{"compound": "GaIn4Sb2P3", "space_group": "No. 8", "method": "DFT-PBEsol", "density [g/cm3]": 5.216, "nearest-neighbor distance averaged over all atoms [Å]": 2.540, "length of lattice vector a [Å]": 22.23, "unit-cell parameter b [Å]": 4.259, "c-axis length [Å]": 6.037, "interaxial angle β in the conventional cell [deg]": 105.5}
{"compound": "Cr2LiNa3O8", "space_group": "No. 38", "method": "DFT-PBEsol", "density [g/cm3]": 2.770, "nearest-neighbor distance averaged over all atoms [Å]": 1.818, "length of lattice vector a [Å]": 6.828, "unit-cell parameter b [Å]": 5.940, "c-axis length [Å]": 9.102, "mean Na–neighbor distance (4 nearest neighbors) [Å]": 2.344}
{"compound": "Rb2Au2I5Cl", "space_group": "Cm", "method": "DFT (r2SCAN)", "density [g/cm3]": 5.147, "nearest-neighbor distance averaged over all atoms [Å]": 2.769, "length of lattice vector a [Å]": 13.38, "unit-cell parameter b [Å]": 8.035, "c-axis length [Å]": 8.630, "interaxial angle β in the conventional cell [deg]": 120.9}
{"compound": "lithium sodium carbonate", "space_group": "No. 12", "method": "DFT-PBE", "density [g/cm3]": 2.172, "nearest-neighbor distance averaged over all atoms [Å]": 1.594, "length of lattice vector a [Å]": 8.570, "unit-cell parameter b [Å]": 5.485, "c-axis length [Å]": 6.123, "interaxial angle β in the conventional cell [deg]": 107.2}
{"compound": "Rh4MgCaO8", "space_group": "No. 216", "method": "DFT-PBE", "density [g/cm3]": 5.896, "nearest-neighbor distance averaged over all atoms [Å]": 2.066, "length of lattice vector a [Å]": 8.795, "mean Mg–neighbor distance (4 nearest neighbors) [Å]": 2.078, "mean Ca–neighbor distance (4 nearest neighbors) [Å]": 2.191}
{"compound": "InAlSc3N5", "space_group": "No. 63", "method": "DFT (r2SCAN)", "density [g/cm3]": 5.160, "nearest-neighbor distance averaged over all atoms [Å]": 2.151, "length of lattice vector a [Å]": 4.475, "unit-cell parameter b [Å]": 22.28, "c-axis length [Å]": 4.477, "mean In–neighbor distance (6 nearest neighbors) [Å]": 2.282}
{"compound": "Na5Li3F8", "space_group": "I4/mmm", "method": "DFT-PBEsol", "density [g/cm3]": 2.729, "nearest-neighbor distance averaged over all atoms [Å]": 2.185, "length of lattice vector a [Å]": 6.285, "c-axis length [Å]": 8.864, "mean Li–neighbor distance (6 nearest neighbors) [Å]": 2.193, "mean Na–neighbor distance (6 nearest neighbors) [Å]": 2.237}
{"compound": "Ge4Te3S", "space_group": "No. 221", "method": "DFT-PBEsol", "density [g/cm3]": 6.072, "nearest-neighbor distance averaged over all atoms [Å]": 2.889, "length of lattice vector a [Å]": 5.778, "mean S–neighbor distance (6 nearest neighbors) [Å]": 2.889, "mean Te–neighbor distance (6 nearest neighbors) [Å]": 2.889}
{"compound": "GaIn3PSb2As", "space_group": "No. 25", "method": "DFT-PBEsol", "density [g/cm3]": 5.448, "nearest-neighbor distance averaged over all atoms [Å]": 2.578, "length of lattice vector a [Å]": 4.331, "unit-cell parameter b [Å]": 8.725, "c-axis length [Å]": 6.159, "mean As–neighbor distance (4 nearest neighbors) [Å]": 2.605}
{"compound": "SnHfSi2O8", "space_group": "No. 82", "method": "DFT (r2SCAN)", "density [g/cm3]": 6.870, "nearest-neighbor distance averaged over all atoms [Å]": 1.728, "length of lattice vector a [Å]": 4.691, "c-axis length [Å]": 10.58, "mean Si–neighbor distance (4 nearest neighbors) [Å]": 1.653}
{"compound": "Al3Ir2Co", "space_group": "No. 164", "method": "DFT-PBEsol", "density [g/cm3]": 11.35, "nearest-neighbor distance averaged over all atoms [Å]": 2.515, "length of lattice vector a [Å]": 4.161, "c-axis length [Å]": 5.115, "mean Co–neighbor distance (8 nearest neighbors) [Å]": 2.541, "mean Ir–neighbor distance (8 nearest neighbors) [Å]": 2.557}
{"compound": "NbTaNa2O6", "space_group": "No. 146", "method": "DFT-PBE", "density [g/cm3]": 5.188, "nearest-neighbor distance averaged over all atoms [Å]": 2.010, "length of lattice vector a [Å]": 5.382, "c-axis length [Å]": 15.92, "mean Nb–neighbor distance (3 nearest neighbors) [Å]": 1.911, "mean Ta–neighbor distance (3 nearest neighbors) [Å]": 1.916}
{"compound": "BiPdRb2As", "space_group": "No. 38", "method": "DFT-PBE", "density [g/cm3]": 5.188, "nearest-neighbor distance averaged over all atoms [Å]": 2.977, "length of lattice vector a [Å]": 6.580, "unit-cell parameter b [Å]": 7.216, "c-axis length [Å]": 15.13, "mean Rb–neighbor distance (2 nearest neighbors) [Å]": 3.570}
{"compound": "Al12P9Sb2As", "space_group": "No. 8", "method": "DFT (r2SCAN)", "density [g/cm3]": 2.894, "nearest-neighbor distance averaged over all atoms [Å]": 2.393, "length of lattice vector a [Å]": 6.860, "unit-cell parameter b [Å]": 11.88, "c-axis length [Å]": 13.17, "interaxial angle β in the conventional cell [deg]": 100.0}
{"compound": "W2SnHfO10", "space_group": "No. 6", "method": "DFT (r2SCAN)", "density [g/cm3]": 7.616, "nearest-neighbor distance averaged over all atoms [Å]": 1.892, "length of lattice vector a [Å]": 6.352, "unit-cell parameter b [Å]": 3.764, "c-axis length [Å]": 7.524, "interaxial angle β in the conventional cell [deg]": 91.51}
{"compound": "Al2PtTa", "space_group": "No. 139", "method": "DFT-PBE", "density [g/cm3]": 11.20, "nearest-neighbor distance averaged over all atoms [Å]": 2.815, "mean Pt–neighbor distance (12 nearest neighbors) [Å]": 2.825}